Q: What does PBE0-D3(BJ)//ωB97X-D3(BJ) give for gaseous TiCl2(NMe2)2 (name: dichlorobis(dimethylamido)titanium) (remark: not checked against measurements)?
A: The first vertical ionization energy is 8.45 eV, the adiabatic ionization potential is 7.69 eV, the vertical electron affinity (VEA) is 0.73 eV, the adiabatic electron affinity is 1.43 eV and the vertical detachment energy of the anion is 1.85 eV.

Task: estimate the CCSD(T)//ωB97X-D3(BJ) result for gaseous InCl2(AsH3) (name: (arsine)dichloroindium) (remark: not checked against measurements).
Answer: first vertical ionization energy 8.13 eV, adiabatic ionization potential 7.01 eV, vertical electron affinity (VEA) 2.25 eV, adiabatic electron affinity 3.18 eV and vertical detachment energy of the anion 3.84 eV

Task: estimate the PBE0-D3(BJ)//ωB97X-D3(BJ) result for gaseous SiHClI2 (name: chlorodiiodosilane).
Answer: first vertical ionization energy 9.42 eV

Task: estimate the ωB97M-V//ωB97X-D3(BJ) result for gaseous c-C4H6F2 (name: 1,1-difluorocyclobutane).
Answer: first vertical ionization energy 11.30 eV and adiabatic ionization potential 10.11 eV